First-principles data

orthorhombic Ga₂Ni₃Y (Cmmm, No. 65)
functional: r2SCAN
bare plasma frequency ω_pl: 5.18 eV
square root of the mean-square Fermi velocity: 4.57 ×10⁵ m/s
product of resistivity and mean free path: 9.31 ×10⁻¹⁶ Ω m²
lowest plasma frequency ω_p: 5.08 eV
maximum Drude plasma frequency: 5.38 eV
resistivity–mean free path product along the best axis: 8.60 ×10⁻¹⁶ Ω m²

Co3Sn4 (C2/m)
functional: r2SCAN
bare plasma frequency ω_pl: 2.83 eV
square root of the mean-square Fermi velocity: 3.38 ×10⁵ m/s
product of resistivity and mean free path: 23.1 ×10⁻¹⁶ Ω m²
lowest plasma frequency ω_p: 1.81 eV
maximum Drude plasma frequency: 3.81 eV
resistivity–mean free path product along the best axis: 13.7 ×10⁻¹⁶ Ω m²

monoclinic Sc₆P₂Te₃Se (C2/m, No. 12)
functional: r2SCAN
bare plasma frequency ω_pl: 2.38 eV
square root of the mean-square Fermi velocity: 3.50 ×10⁵ m/s
product of resistivity and mean free path: 32.4 ×10⁻¹⁶ Ω m²
lowest plasma frequency ω_p: 1.61 eV
maximum Drude plasma frequency: 3.09 eV
resistivity–mean free path product along the best axis: 21.0 ×10⁻¹⁶ Ω m²

Ba3MgZn3 (Cmcm)
functional: r2SCAN
bare plasma frequency ω_pl: 2.22 eV
square root of the mean-square Fermi velocity: 3.06 ×10⁵ m/s
product of resistivity and mean free path: 32.8 ×10⁻¹⁶ Ω m²
lowest plasma frequency ω_p: 1.90 eV
maximum Drude plasma frequency: 2.48 eV
resistivity–mean free path product along the best axis: 26.8 ×10⁻¹⁶ Ω m²

orthorhombic Ag₅PtCa₆ (Cmmm, No. 65)
functional: r2SCAN
bare plasma frequency ω_pl: 5.41 eV
square root of the mean-square Fermi velocity: 6.09 ×10⁵ m/s
product of resistivity and mean free path: 11.4 ×10⁻¹⁶ Ω m²
lowest plasma frequency ω_p: 5.37 eV
maximum Drude plasma frequency: 5.47 eV
resistivity–mean free path product along the best axis: 11.2 ×10⁻¹⁶ Ω m²

Sr2AuAl4Si3 (P-4m2)
functional: r2SCAN
bare plasma frequency ω_pl: 4.28 eV
square root of the mean-square Fermi velocity: 7.39 ×10⁵ m/s
product of resistivity and mean free path: 22.4 ×10⁻¹⁶ Ω m²
lowest plasma frequency ω_p: 1.19 eV
maximum Drude plasma frequency: 5.17 eV
resistivity–mean free path product along the best axis: 15.5 ×10⁻¹⁶ Ω m²

orthorhombic Al₈Ag₃Ca₃ (Immm, No. 71)
functional: r2SCAN
bare plasma frequency ω_pl: 4.03 eV
square root of the mean-square Fermi velocity: 6.86 ×10⁵ m/s
product of resistivity and mean free path: 21.6 ×10⁻¹⁶ Ω m²
lowest plasma frequency ω_p: 3.74 eV
maximum Drude plasma frequency: 4.24 eV
resistivity–mean free path product along the best axis: 19.2 ×10⁻¹⁶ Ω m²

monoclinic HfScSe₃ (C2/m, No. 12)
functional: r2SCAN
bare plasma frequency ω_pl: 3.34 eV
square root of the mean-square Fermi velocity: 5.29 ×10⁵ m/s
product of resistivity and mean free path: 23.9 ×10⁻¹⁶ Ω m²
lowest plasma frequency ω_p: 2.49 eV
maximum Drude plasma frequency: 4.01 eV
resistivity–mean free path product along the best axis: 16.1 ×10⁻¹⁶ Ω m²

monoclinic Ru₂Cr (Cm, No. 8)
functional: r2SCAN
bare plasma frequency ω_pl: 3.10 eV
square root of the mean-square Fermi velocity: 2.44 ×10⁵ m/s
product of resistivity and mean free path: 13.8 ×10⁻¹⁶ Ω m²
lowest plasma frequency ω_p: 2.46 eV
maximum Drude plasma frequency: 3.76 eV
resistivity–mean free path product along the best axis: 9.35 ×10⁻¹⁶ Ω m²

monoclinic Pd₈P₂S (C2/m, No. 12)
functional: r2SCAN
bare plasma frequency ω_pl: 3.55 eV
square root of the mean-square Fermi velocity: 3.71 ×10⁵ m/s
product of resistivity and mean free path: 16.1 ×10⁻¹⁶ Ω m²
lowest plasma frequency ω_p: 2.67 eV
maximum Drude plasma frequency: 3.99 eV
resistivity–mean free path product along the best axis: 13.3 ×10⁻¹⁶ Ω m²

MgAu2Al (P4/mmm)
functional: r2SCAN
bare plasma frequency ω_pl: 7.92 eV
square root of the mean-square Fermi velocity: 12.8 ×10⁵ m/s
product of resistivity and mean free path: 10.4 ×10⁻¹⁶ Ω m²
lowest plasma frequency ω_p: 7.13 eV
maximum Drude plasma frequency: 8.29 eV
resistivity–mean free path product along the best axis: 9.81 ×10⁻¹⁶ Ω m²

tetragonal Au₄La₂GeSi₃ (P4̄m2, No. 115)
functional: r2SCAN
bare plasma frequency ω_pl: 4.27 eV
square root of the mean-square Fermi velocity: 6.72 ×10⁵ m/s
product of resistivity and mean free path: 20.1 ×10⁻¹⁶ Ω m²
lowest plasma frequency ω_p: 3.02 eV
maximum Drude plasma frequency: 4.78 eV
resistivity–mean free path product along the best axis: 16.4 ×10⁻¹⁶ Ω m²